First-principles data

According to DFT-PBEsol, BaO₆SnTi₂ (Pmm2) has a calculated density of 5.723 g/cm^3, a ⟨dNN⟩ of 2.005 Å, a unit-cell parameter a of 3.903 Å, a lattice constant b of 7.768 Å, a c-axis lattice parameter of 4.285 Å and a ⟨d⟩ from the Sn site to its 8 NNs of 2.606 Å.
According to DFT-PBE, NiSi₄TaTi₂ (Pm) has a calculated density of 6.453 g/cm^3, a ⟨dNN⟩ of 2.416 Å, a unit-cell parameter a of 4.948 Å, a lattice constant b of 3.738 Å, a c-axis lattice parameter of 6.319 Å and a lattice angle β of the conventional cell of 99.69 °.
According to DFT-PBEsol, Ag₂InSb (I4/mmm) (at 4 gigapascals) has a calculated density of 9.441 g/cm^3, a ⟨dNN⟩ of 3.023 Å and a ⟨d⟩ from the Ag site to its 8 NNs of 3.023 Å.
At the DFT-PBEsol level, cubic perovskite CsCaF3 (Pm-3m) (-2% biaxial strain in the (001) plane) shows a calculated density of 4.357 g/cm^3, a ⟨dNN⟩ of 2.394 Å, a minimum first-shell distance around Ca of 2.198 Å, a longest Ca bond length in the first coordination shell of 2.267 Å and a lattice strain perpendicular to the (001) planes of 1.063 %.